r2SCAN with semicore states gives a Ga atom (bonded to 4 O at 1.81 to 1.89 Å) (the higher in coupling of 2 such) in low-density amorphous InGaZnO<sub>4</sub> (5.24 g/cm³) (defect-free, quenched sample 2) (remark: such values missed their lab check; a learned potential made the glass) a NQCC C_Q for Ga-71 of 16.8 MHz.